Calculated properties

Compound  Symmetry  Case  Functional  Theoretical band gap [eV]  observed
HfPtSe4  P2/m  -  HSE06  0.52  -
GaIn3TeSe3  P3m1  strained +0.75% in shear between [11-20] and [1-100]  HSE06@PBE  0.62  -
paraelectric NbLiO3  R-3c  biaxially strained by +1% in the (0001) plane  MS2  2.66  unstrained NbLiO3 (R3c): band gap 4.0 eV (approximate)
Ga3Ge2  P4/mbm  at the lattice parameters of Hf3Ge2  PBEsol  0.00  -
Zn2SbI  P-6m2  at 0.5 GPa  PBEsol+SOC  0.00  -
zinc-blende AlN  -  +2% (111) biaxial strain, out-of-plane dimension fixed  PBE  3.17  unstrained AlN (zinc blende, F-43m): band gap 5.34 eV (indirect)
AlInSc2N4  P2/m  -  GW (G0W0@PBE)  2.54  -
NbZrPb2O6  P4/mmm  under an applied pressure of 10 GPa  r2SCAN  0.00  -